Calculated properties

* hexagonal LaNi3Al2 [P6/mmm]: r²SCAN absorption of a small sphere in water (400 to 700 nm) 19 μm²/μm³, absorption of a small sphere in water (700 to 1350 nm) 5.3 μm²/μm³